{"formula": "wolframite-type iron(III) niobate", "measured": "optical gap = 2.04 eV (monoclinic, powder, diffuse reflectance)", "xc": "r2SCAN", "computed Eg [eV]": 1.94}
{"formula": "Nb4C3", "sg": "R-3m", "xc": "r2SCAN", "average volume per atom [Å3/atom]": 12.5}
{"formula": "Mn2 Mo1 Nb1 O6", "sg": "R3", "xc": "r²SCAN+U", "average volume per atom [Å3/atom]": 11.8}
{"formula": "Al1 Os1 Y1", "sg": "Pnma", "case": "non-spin-polarized", "xc": "r2SCAN", "incompressibility [GPa]": 122}
{"formula": "La2 Ru1", "sg": "R-3m", "xc": "r²SCAN+rVV10", "magnetic moment per atom [μ_B/atom]": 0.00}
{"formula": "LaZn2", "sg": "Imma", "xc": "PBE", "incompressibility [GPa]": 51}
{"formula": "Lu5 O9 Y1", "sg": "Cm", "xc": "r2SCAN", "formation enthalpy [eV/atom]": -3.82}
{"formula": "LuF₃ (lutetium fluoride)", "sg": "R-3", "xc": "HSE06+D3", "average volume per atom [Å3/atom]": 17.4}
{"formula": "NaB₃O₅ (sodium triborate)", "sg": "Cc", "case": "non-spin-polarized", "measured": "Na2B6O10 (phase not stated): formation enthalpy = -1094.7 kcal/mol (polycrystal, 298 K, solution calorimetry)", "xc": "PBE", "formation enthalpy [eV/atom]": -2.35}
{"formula": "CeOs2Si2", "sg": "I4/mmm", "xc": "PBE", "shear modulus G [GPa]": 83, "tensile modulus [GPa]": 213}
{"formula": "Co3 Ir1 Ta2", "sg": "P-3m1", "xc": "PBE", "magnetic moment per atom [μ_B/atom]": 0.00}
{"formula": "K2 Mo3 S6 W3", "sg": "P-6", "xc": "HSE06", "computed minimum direct band gap [eV]": 0.67}
{"formula": "CsPF₆ (cesium hexafluorophosphate)", "sg": "P6₃/mmc", "measured": "CsPF6 (Fm-3m): formation enthalpy = -2379 kJ/mol (298 K)", "xc": "r²SCAN0", "formation enthalpy [eV/atom]": -3.14}
{"formula": "Cu2 O6 Tc1 Zn1", "sg": "P1", "xc": "r2SCAN", "formation enthalpy [eV/atom]": -1.14}
{"formula": "inverse trirutile Cr2WO6", "sg": "P42/mnm", "case": "double counting: following, kelvin: 600", "xc": "PBEsol+DMFT at 600 K, paramagnetic", "Eg (DMFT, paramagnetic) [eV]": 1.6, "maximum persistent local moment μ_loc (one Cartesian component, paramagnetic DMFT) [μB]": 2.9, "largest equal-time local moment ⟨m_z²⟩^(1/2) from dynamical mean-field theory (DMFT) [μB]": 3.06}
{"formula": "Be1 N1 Na1", "sg": "Cmce", "xc": "the RPA on formation and cohesion (on PBEsol's orbitals)", "formation energy from exact exchange plus RPA correlation (EXX+RPA) [eV/atom]": -0.70, "cohesive energy E_coh from ACFDT-RPA [eV/atom]": 3.71}